Crystal & Space group & Theory & Remark & Energy relative to the P$\bar{6}$2m phase [meV atom⁻¹] \\
\hline
HfIrSn & Pnma & HSE06 hybrid DFT & doubtful: it includes the strain energy of another functional's geometry & 193.0 \\
AgZn5 & F-43m & DFT (PBEsol) & doubtful & 76.91 \\
BaSb & P63/mmc & DFT-LDA & doubtful: it includes the strain energy of another functional's geometry & 347.0 \\
TiO & Fm-3m & RPA@r2SCAN & - & 225.7 \\